| Crystal | Space group | Case | Theory | Remark | Result |
|---|---|---|---|---|---|
| NbSiAs | P4/nmm | (100) surface, ending in half a plane of NbSiAs over NbSiAs | r²SCAN | - | tensile surface stress averaged over directions 1.4 N/m |
| B-Ta2O5 | C2/c | Gd on Ta's site | HSE | further charges may be stable; 4f levels left out | transition level above valence band (0/-1) 1.16 eV; transition level below conduction band (0/-1) 3.54 eV; transition level above valence band (-1/-2) 1.18 eV; transition level below conduction band (-1/-2) 3.52 eV |
| Ba3Si6O9N4 | P3 | (10-10) surface, ending in Si over N, from the bulk band edges | r²SCAN | - | electron affinity 0.80 eV |
| Cs2RbGe2Br7 | C2/m | Ge vacancy, in equilibrium with the phases into which the crystal would decompose | r²SCAN+rVV10 with HSE06 band edges | further charges may be stable | formation energy with Fermi level at valence band top (charge -1) 0.82 eV; formation energy with Fermi level at valence band top (charge -2) 1.20 eV |
| SbO(AsO4) | P212121, No. 19 | O_i | r²SCAN with HSE06 band edges | further charges may be stable | emission width at 300 K (hole capture at charge +1) 0.81 eV |
| Sr2LaPtO6 | P21/c | (001) surface, ending in 2 O over LaPt | r²SCAN | - | work function 4.20 eV |
| SrCa2Te3 | Immm, No. 71 | Li_Ca | HSE | further charges may be stable | transition level above valence band (0/-1) 0.05 eV; transition level below conduction band (0/-1) 2.28 eV |
| SmRh3C(111) surface | Pm-3m, No. 221 | terminated by a half-occupied layer of C, with SmRh3 beneath | r²SCAN | - | tensile surface stress averaged over directions 2.0 N/m |